Calculated properties

| Formula | Space group | Case | Method | WF [eV] |
|---|---|---|---|---|
| cubic scandium hafnium nitride ScHf3N4 | Pm-3m | (210) surface plane, terminated by half a layer of Hf2N2, with ScHfN2 beneath | r2SCAN meta-GGA | 2.52 |
| rhombohedral CuTi2S4 | - | (10-11) surface plane, Ti-terminated, with 2 S beneath | r2SCAN meta-GGA | 4.13 |
| trigonal Ba-Sc-Pd-Ga compound BaScPd2Ga2 | P-3m1 | (10-11) surface plane, Sc-terminated, with Pd beneath | r2SCAN meta-GGA | 2.88 |
| orthorhombic Mn-Fe-Al compound Mn2FeAl | Imm2 | (011) surface plane, terminated by half a layer of Mn, with Mn and Fe beneath | r2SCAN meta-GGA | 3.81 |
| cubic HoPo | Fm-3m | (110) surface plane, HoPo-terminated, with HoPo beneath | r2SCAN+rVV10 | 3.19 |
| monoclinic silver tin antimonide AgSn2Sb3 | Cc | (11-1) surface plane, Sb-terminated, with Sb and AgSn beneath | r2SCAN+rVV10 | 4.50 |
| Co4N | Pm-3m | (111) surface, ending in half a plane of N over 4 Co | r2SCAN meta-GGA | 5.26 |
| Fe7Co | Im-3m | (100) surface, ending in Fe3Co over 4 Fe | r2SCAN meta-GGA | 3.71 |
| hexagonal ordered Zr2CTe0.5Se0.5 | P-6m2 | (0001) surface plane, terminated by half a layer of Te, with Zr beneath | r2SCAN meta-GGA | 4.77 |
| tetragonal Tb-Al compound Tb3Al2 | P42/mnm | (100) surface plane, terminated by 2 Tb, with 2 Al beneath | r2SCAN meta-GGA | 3.15 |
| orthorhombic Cu2GeTe3 | Imm2 | (101) surface plane, terminated by 2 Cu, with Ge beneath | r2SCAN+rVV10 | 4.61 |
| Ti2GeSi | Amm2 | (001) surface, ending in Ti over Si | r2SCAN meta-GGA | 3.58 |